DFT results

Formula  System  Method  Remark  Stable charge with the Fermi level at the VBM of amorphous In2O3 [e]  Stable charge with the Fermi level at the CBM of amorphous In2O3 [e]
iron on the indium site with added hydrogen near the interface of a-HfO2 on a-In2O3  at a depth of 3.0 Å in amorphous In2O3 from interface 1  r²SCAN  one site in one model; shallow levels aren't counted; includes a wider rearrangement of the stack; a more oxidized form may be more stable  4  2